Crystal & Case & Theory & Remark & Result \\
\hline
gaseous Mg(NH2)(NEt2) & name: amido(diethylamido)magnesium & B2GP-PLYP-D3(BJ)//ωB97X-D3(BJ) & not checked against measurements & vertical ionization energy 7.34 eV; adiabatic ionization energy 7.07 eV; adiabatic electron affinity 0.14 eV; anion vertical detachment energy 0.86 eV \\
gaseous POCl3 & name: phosphoryl chloride & ωB97M-V//ωB97X-D3(BJ) & not checked against measurements & vertical ionization energy 11.75 eV; adiabatic ionization energy 11.00 eV; adiabatic electron affinity 1.63 eV; anion vertical detachment energy 3.53 eV \\
gaseous SnBr4 & name: tin tetrabromide & B2GP-PLYP-D3(BJ)//ωB97X-D3(BJ) & not checked against measurements & vertical ionization energy 10.98 eV; adiabatic ionization energy 10.23 eV; vertical electron affinity 1.64 eV; adiabatic electron affinity 2.59 eV; anion vertical detachment energy 3.46 eV \\
gaseous AlH2I & name: dihydridoiodoaluminium & ωB97M-V//ωB97X-D3(BJ) & - & vertical ionization energy 9.80 eV; adiabatic ionization energy 9.43 eV \\
gaseous ClNO & name: nitrosyl chloride & CCSD(T)//ωB97X-D3(BJ) & not checked against measurements & vertical ionization energy 11.30 eV; adiabatic ionization energy (the cation is in loosely held pieces) 10.48 eV; vertical electron affinity 0.98 eV; adiabatic electron affinity (the anion is in loosely held pieces) 2.15 eV; anion vertical detachment energy (the anion is in loosely held pieces) 3.45 eV \\
gaseous GeCl3(OPh) & name: trichloro(phenoxy)germane & ωB97M-V//ωB97X-D3(BJ) & not checked against measurements & vertical ionization energy 9.00 eV; adiabatic ionization energy 8.32 eV; vertical electron affinity 0.29 eV; adiabatic electron affinity 1.81 eV; anion vertical detachment energy 3.52 eV \\
gaseous La(NH2)3 & name: triamidolanthanum & B2GP-PLYP-D3(BJ)//ωB97X-D3(BJ) & not checked against measurements & vertical ionization energy 8.11 eV; adiabatic ionization energy 7.59 eV; adiabatic electron affinity 0.26 eV; anion vertical detachment energy 0.41 eV \\
gaseous RuF3Cl & name: chlorotrifluororuthenium & B2GP-PLYP-D3(BJ)//ωB97X-D3(BJ) & not checked against measurements; a ground state's spin is unsure & vertical ionization energy 12.08 eV; adiabatic ionization energy 10.65 eV; vertical electron affinity 4.01 eV; adiabatic electron affinity 4.48 eV \\
gaseous BH2(OiPr) & name: isopropoxyborane & ωB97M-V//ωB97X-D3(BJ) & not checked against measurements & vertical ionization energy 11.00 eV; adiabatic ionization energy 9.96 eV \\
gaseous FeF2(CO)2 & name: dicarbonyldifluoroiron & ωB97M-V//ωB97X-D3(BJ) & not checked against measurements & vertical ionization energy 9.52 eV \\
gaseous Pt(PMe3) & name: (trimethylphosphine)platinum & ωB97M-V//ωB97X-D3(BJ) & not checked against measurements; unsure, as CCSD(T) disagrees & vertical ionization energy 6.91 eV; adiabatic ionization energy 6.69 eV \\
gaseous SnMe2(tBu) & name: (tert-butyl)dimethyltin & ωB97M-V//ωB97X-D3(BJ) & not checked against measurements & vertical ionization energy 6.99 eV; adiabatic ionization energy 6.17 eV; vertical electron affinity 1.04 eV; adiabatic electron affinity 1.67 eV; anion vertical detachment energy 2.05 eV \\